Computed values

Task: estimate the DFT-r2SCAN result for an O vacancy near the interface of amorphous SiO2 on amorphous InGaZnO4 (model 2) (3.2 Å into the amorphous InGaZnO4 from interface 1) (remark: one site in one model; a metastable level in HSE06; the glass itself may hold the carrier; the same calculation in HSE06 missed its lab check).
Answer: +1/0 trap level above the valence band edge of amorphous InGaZnO4 1.12 eV

Q: What does DFT-r2SCAN give for an O vacancy with added NH near the interface of amorphous Al2O3 on amorphous InGaZnO4 (0.2 Å deep in a-InGaZnO4, measured from interface 1) (remark: one site in one model; the glass itself may hold the carrier; the passivant doesn't stay bonded at the defect; includes a wider rearrangement of the stack; an unsure charge correction; the same calculation in HSE06 missed its lab check)?
A: The +4/+3 trap level above the valence band edge of amorphous InGaZnO4 is 0.63 eV and the +3/0 trap level above the valence band edge of amorphous InGaZnO4 is 0.83 eV.